First-principles data

Q: What does r2SCAN+rVV10 give for monolayer PtTeSe stacked on monolayer ZrNBr?
A: The adhesion energy is 13.6 meV/Å², the d_int is 3.48 Å and the potential step due to the interface dipole is 0.138 eV.

Task: estimate the r2SCAN+rVV10 result for tetragonal AlInP2(100) [zincblende (110)] covered by rhombohedral AgScO2(0001), coincidence cell 2.
Answer: work of separation per unit area 1.75 J/m2, shortest interatomic distance across the interface 1.79 Å and interface dipole potential step ΔV -2.53 eV

Task: estimate the r2SCAN+rVV10 result for trigonal Si3N4(10-10) covered by tetragonal MnPd(110) (remark: this method failed a lab check: work of separation).
Answer: work of separation per unit area 1.80 J/m2

Q: What does r2SCAN+rVV10 give for fcc Cu(110) covered by tetragonal Sn(110), coincidence cell 4?
A: The work of separation per unit area is 2.35 J/m2, the shortest interatomic distance across the interface is 2.58 Å and the Φ(Sn) − Φ(Cu) is 0.0200 eV.

Q: What does r2SCAN+rVV10 with HSE06 band edges give for P42/nmc ZrO2(100) on Fm-3m LiBr(100)?
A: The VBM of ZrO2 relative to LiBr is -0.855 eV and the CBM of ZrO2 relative to LiBr is -1.30 eV.

Task: estimate the r2SCAN+rVV10 result for P6/mmm CoSn(10-10) on Fm-3m Au(100), fit 4.
Answer: work of separation per unit area 2.63 J/m2, shortest interatomic distance across the interface 2.47 Å and Φ(CoSn) − Φ(Au) -0.883 eV

Task: estimate the r2SCAN+rVV10 with HSE06 band edges result for an orthorhombic Bi2O2S(110)/GaSe(0001) [P63/mmc] stack.
Answer: VBM of Bi2O2S relative to GaSe 0.265 eV and CBM of Bi2O2S relative to GaSe -0.192 eV

Q: What does r2SCAN+rVV10 give for WTa in Cmmm?
A: The work of adhesion W_ad on MgO(001) (r2SCAN+rVV10) is 1.76 J/m2 and the wetting ratio with the (001) surface of MgO calculated using r2SCAN with rVV10 nonlocal correlation is 0.23.

Task: estimate the r2SCAN+rVV10 with HSE06 band edges result for tetragonal Bi2OS2(001) covered by antifluorite Rh2P(100) (remark: this method failed a lab check: a barrier's change between two metals on one substrate).
Answer: Schottky barrier to the valence band 1.63 eV

Q: What does r2SCAN+rVV10 give for cubic ZnS(110) covered by orthorhombic PtO2(110)?
A: The work of separation per unit area is 1.42 J/m2, the shortest interatomic distance across the interface is 1.66 Å and the interface dipole potential step ΔV is 2.19 eV.

Q: What does r2SCAN+rVV10 give for orthorhombic Si2CN4(100) covered by cubic CdS(110)?
A: The work of separation per unit area is 0.645 J/m2, the shortest interatomic distance across the interface is 2.15 Å and the interface dipole potential step ΔV is -0.278 eV.

Q: What does r2SCAN+rVV10 give for α-Ti3AlC2(0001) covered by tetragonal YSi2(103)?
A: The work of separation per unit area is 3.55 J/m2, the shortest interatomic distance across the interface is 2.48 Å and the Φ(YSi2) − Φ(Ti3AlC2) is -0.430 eV.